elemental silicon, Ge_Si–H_i pair, N↑ − N↓ equivalent to 1 μB at q = 0 and 0 μB at q = -1, higher-lying local minimum at q = 0
functional: HSE06
remark: one charge is never the lowest (negative U)
transition level ε(0/1-) measured from the VBM: 0.43 eV
transition level ε(0/1-) measured down from the CBM: 0.71 eV

Al7BN8 (Cm), interstitial As, an ordered alloy
functional: DD-RSH-CAM
remark: a lower state may be missing; this method missed its lab check
transition level ε(3+/2+) measured from the VBM: 2.75 eV
transition level ε(3+/2+) measured down from the CBM: 3.17 eV
transition level ε(2+/1+) measured from the VBM: 3.12 eV
transition level ε(2+/1+) measured down from the CBM: 2.80 eV
transition level ε(1-/2-) measured from the VBM: 4.93 eV
transition level ε(1-/2-) measured down from the CBM: 0.99 eV

substitutional defect Se_In in an unsupported InSe sheet one monolayer thick
functional: r2SCAN+rVV10+SOC
remark: such values missed their lab check
transition level ε(2+/1+) measured from the VBM: -0.58 eV
transition level ε(2+/1+) measured down from the CBM: 2.62 eV
ε(+2/+1) vs. vacuum: -6.82 eV
transition level ε(1+/0) measured from the VBM: 0.28 eV
transition level ε(1+/0) measured down from the CBM: 1.77 eV
ε(+1/0) vs. vacuum: -5.96 eV

3R-molybdenum(IV) sulfide, point defect As_Mo
functional: HSE06
remark: a charge may not be stable; this method missed its lab check
transition level ε(1-/2-) measured from the VBM: 1.31 eV
transition level ε(1-/2-) measured down from the CBM: 0.02 eV

aluminium arsenide, point defect Fe_Al
functional: DD-RSH-CAM
remark: less sure for a partly filled d or f shell; this method missed its lab check
transition level ε(0/1-) measured from the VBM: 0.88 eV
transition level ε(0/1-) measured down from the CBM: 1.35 eV

3C-SiC (F-43m), Be on C's site
functional: r2SCAN with HSE06 band edges
remark: a charge may not be stable
transition level ε(2+/1+) measured from the VBM: 1.06 eV
transition level ε(2+/1+) measured down from the CBM: 1.17 eV

additional tin atom in the amorphous AlN matrix, average of the lowest-energy sites of the cells
functional: PBEsol on r2SCAN geometries
remark: not checked against measurements; a learned potential made the glass; a charge between them is left out, as it didn't stay on the guest
transition level ε(4+/2+) measured from the VBM: 0.09 eV

free-standing single layer of 1T-ZrSe2 with one Zr atom missing
functional: HSE06
remark: one charge is never the lowest in HSE06 (negative U); such values missed their lab check
transition level ε(0/1-) measured from the VBM: 1.22 eV
transition level ε(0/1-) measured down from the CBM: -0.01 eV
ε(0/-1) vs. vacuum: -4.96 eV
transition level ε(1-/2-) measured from the VBM: 0.74 eV
transition level ε(1-/2-) measured down from the CBM: 0.47 eV
ε(-1/-2) vs. vacuum: -5.44 eV

aluminium nitride, point defect Mn_i
functional: HSE06
remark: a lower state may be missing; less sure for a partly filled d or f shell; the host's gap may be too narrow; this method missed its lab check
transition level ε(3+/2+) measured from the VBM: 0.55 eV
transition level ε(3+/2+) measured down from the CBM: 5.04 eV
transition level ε(2+/1+) measured from the VBM: 2.73 eV
transition level ε(2+/1+) measured down from the CBM: 2.87 eV
transition level ε(1+/0) measured from the VBM: 4.64 eV
transition level ε(1+/0) measured down from the CBM: 0.95 eV

InGaZnO4 (P2/m), N on O's site next to N on O's site, with its cations ordered, in its lowest form at each charge
functional: r2SCAN
remark: the pair may not be bound; not checked against measurements
transition level ε(1-/2-) measured from the VBM: 1.48 eV
pressure coefficient of the (-1/-2) transition level relative to the valence band maximum: -6 meV/GPa
pressure coefficient of E_C − ε(-1/-2): 26 meV/GPa

zinc blende cadmium(II) sulfide, point defect Cr_Cd
functional: HSE06
remark: less sure for a partly filled d or f shell; a charge may not be stable; this method missed its lab check
transition level ε(2+/1+) measured from the VBM: 0.05 eV
transition level ε(2+/1+) measured down from the CBM: 2.06 eV
measured: CdS (P63mc): defect level below the conduction band = 1.5 eV (for Cr, donor, Cr2+(d4), approximate value)

Si2N2O (Cmc21), F on O's site next to O on N's site, in its lowest form at each charge
functional: DD-r2SCAN
remark: the pair may not be bound; its two charges lie on unlike sites or axes; not checked against measurements
transition level ε(2+/0) measured from the VBM: 3.51 eV
pressure coefficient of the (+2/0) transition level relative to the valence band maximum: 8 meV/GPa
pressure coefficient of E_C − ε(+2/0): 55 meV/GPa